Simulation summary

SmNd (P6$_3$/mmc) by PBEsol -> DOS near E$_F$ (about ±0.2 eV) 6.852 states/eV per atom, electron spin polarization in an energy window around E$_F$ 83.10 %, maximum spin magnetic moment on a single atom 6.079 μ_B
TiMoCN (P3m1), same cell size and shape as ZrMoCN by TPSS -> DOS near E$_F$ (about ±0.2 eV) 0.913 states/eV per atom, ⟨v$_F$⟩ 2.417 10⁵ m/s
ZrTaC$_2$ (P4/mmm) by r2SCAN+rVV10 -> DOS near E$_F$ (about ±0.2 eV) 0.268 states/eV per atom, ⟨v$_F$⟩ 8.010 10⁵ m/s
FeCoMnNi (P4mm), same cell size and shape as FeCoPtNi by PBE -> DOS near E$_F$ (about ±0.2 eV) 0.899 states/eV per atom, electron spin polarization in an energy window around E$_F$ -65.30 %, maximum spin magnetic moment on a single atom 3.376 μ_B
Rb$_2$SbBr$_6$ (Fm$\bar{3}$m), (001) biaxial strain, ε = -3% by PBE+SOC -> DOS near E$_F$ (about ±0.2 eV) 0.312 states/eV per atom
rutile MoO2 (P42/mnm) by LAK -> DOS near E$_F$ (about ±0.2 eV) 0.304 states/eV per atom
Ba$_3$Mg$_2$Bi$_3$ (P$\bar{4}$m2), under 3 GPa pressure by PBE (remark: doubtful: the average over energy may be far from the value at the Fermi level itself, and can even change the other way) -> DOS near E$_F$ (about ±0.2 eV) 0.353 states/eV per atom
Y$_3$Hf$_3$CoHg$_2$ (Amm2), -2.4% strain along the [010] axis, no transverse cell relaxation by PBEsol -> DOS near E$_F$ (about ±0.2 eV) 1.278 states/eV per atom, E$_{strained}$ − E$_{unstrained}$ 4.465 meV per atom, uniaxial stress (tension positive) -2.622 GPa
Ti$_2$Ru$_2$CN (I$\bar{4}$m2) by PBE -> DOS near E$_F$ (about ±0.2 eV) 0.713 states/eV per atom
MoNiP$_2$ (P$\bar{3}$m1), (0001) biaxial strain, ε = +1.6% by PBE -> DOS near E$_F$ (about ±0.2 eV) 0.292 states/eV per atom
LiLaBi$_2$ (P4/nmm), uniaxial strain ε = -1.5% along [110] by PBEsol (remark: doubtful) -> DOS near E$_F$ (about ±0.2 eV) 0.287 states/eV per atom, E$_{strained}$ − E$_{unstrained}$ 0.935 meV per atom
WMoN$_2$ (Pmm2), (010) plane strained biaxially by +1%, remaining dimensions unchanged by LDA -> DOS near E$_F$ (about ±0.2 eV) 0.512 states/eV per atom, ⟨v$_F$⟩ 5.583 10⁵ m/s, E$_{strained}$ − E$_{unstrained}$ 4.673 meV per atom, ⟨σ$_∥$⟩ (tension positive) 8.513 GPa